{"compound": "tetragonal AlNb₁₄Ti", "space_group": "#123", "method": "DFT-r2SCAN", "absorption of a small sphere in water (400 to 700 nm) [μm²/μm³]": 14, "absorption of a small sphere in water (700 to 1350 nm) [μm²/μm³]": 3.2}
{"compound": "monoclinic Sc₃SbPO", "space_group": "#11", "method": "DFT-r2SCAN", "absorption of a small sphere in water (400 to 700 nm) [μm²/μm³]": 12, "absorption of a small sphere in water (700 to 1350 nm) [μm²/μm³]": 7.4}
{"compound": "cubic GaInZn", "space_group": "#216", "method": "DFT-r2SCAN", "absorption of a small sphere in water (400 to 700 nm) [μm²/μm³]": 7.4, "absorption of a small sphere in water (700 to 1350 nm) [μm²/μm³]": 2.0}
{"compound": "hexagonal ZnScSi", "space_group": "#194", "method": "DFT-r2SCAN", "absorption of a small sphere in water (400 to 700 nm) [μm²/μm³]": 14, "absorption of a small sphere in water (700 to 1350 nm) [μm²/μm³]": 5.2}